Simulation summary

compound, space group, system, functional, Néel temperature by linear response [K], expt.
orthorhombic Tl₂MnFe₂S₅, "Imm2, #44", -, "r2SCAN linear response, Monte Carlo", 568, -
tetragonal LiFeS₂, "I4̄2d, #122", -, "r2SCAN linear response, Monte Carlo", 986, -
orthorhombic NiMnSe₂, "Pmma, #51", -, "r2SCAN linear response, Monte Carlo", 574, -
tetragonal Na₅Co₂S₄Br, "I4mm, #107", -, "r2SCAN linear response, Monte Carlo", 143, -
Th2MnAs2O2, P-4m2, -, "r2SCAN linear response, Monte Carlo", 175, -
tetragonal Ge₂VO₆, "P4₂/mnm, #136", transition: Néel, "r2SCAN+U linear response, Monte Carlo", 22, -
trigonal SrMnIrO₆, "P3̄1c, #163", transition: Néel, "r2SCAN linear response, Monte Carlo", 202, -
trigonal MnThN₂, "P3₁21, #152", -, "r2SCAN linear response, Monte Carlo", 890, -
tetragonal CaVHO₂, "P4/mmm, #123", transition: Néel, "PBE+U linear response, Monte Carlo", 429, -
monoclinic HgIr₂O₆, "C2/m, #12", -, "r2SCAN linear response, Monte Carlo", 305, -
tetragonal CsMo₂F₇, "P4/mmm, #123", -, "r2SCAN linear response, Monte Carlo", 237, -
tetragonal K₂NiBr₂Cl₂, "I4/mmm, #139", -, "r2SCAN linear response, Monte Carlo", 219, -
CaCrP, P4/nmm, -, "r2SCAN linear response, Monte Carlo", 759, -
tetragonal KPdF₃, "I4/mcm, #140", -, "r2SCAN linear response, Monte Carlo", 722, -
cubic CoRh₂Se₄, "Fd3̄m, #227", -, "r2SCAN linear response, Monte Carlo", 289, -
SrFe2Se4, I4/m, transition: Néel, "r2SCAN linear response, Monte Carlo", 551, -
tetragonal LaAc₃Fe₄O₁₂, "P4₂/nmc, #137", -, "r2SCAN linear response, Monte Carlo", 691, -
rhombohedral K₂RuSbO₆, "R3̄, #148", transition: Néel, "r2SCAN linear response, Monte Carlo", 408, -
Li4Ni3O3F4, I4/mmm, transition: Néel, "r2SCAN+U linear response, Monte Carlo", 198, -
monoclinic MnV₄O₅, "C2/m, #12", transition: Néel, "r2SCAN linear response, Monte Carlo", 603, -
Ba2Cu2CoO2S2, I4/mmm, -, "r2SCAN linear response, Monte Carlo", 142, -
orthorhombic NaAgMnTe₂, "Fdd2, #43", transition: Néel, "r2SCAN linear response, Monte Carlo", 165, -
tetragonal CuMg₂O₂Cl₂, "I4/mmm, #139", -, "r2SCAN linear response, Monte Carlo", 286, -
orthorhombic Cs₃Mn₂Fe₄As₆, "Immm, #71", transition: Néel, "r2SCAN linear response, Monte Carlo", 536, -
rhombohedral KRuO₃, "R3̄, #148", transition: Néel, "r2SCAN linear response, Monte Carlo", 389, -
orthorhombic CuZnO₂, "Pmma, #51", -, "r2SCAN linear response, Monte Carlo", 255, -
tetragonal K₅Co₂Fe₃O₁₀, "I4̄2d, #122", transition: Néel, "r2SCAN+U linear response, Monte Carlo", 717, -
PrCrO4, I41/amd, -, "r2SCAN linear response, Monte Carlo", 30, -
tetragonal K₂CoPdF₆, "P4/mmm, #123", -, "r2SCAN linear response, Monte Carlo", 556, -
orthorhombic manganese(II) oxide, "Pbca, #61", transition: Néel, "PBE+U linear response, Monte Carlo", 298, MnO (Fm-3m): Néel temperature 122 K (susceptibility maximum)
SrMnCl5, Pmmm, -, "r2SCAN linear response, Monte Carlo", 100, -
tetragonal RbCuCl₂F, "I4/mcm, #140", transition: Néel, "r2SCAN linear response, Monte Carlo", 156, -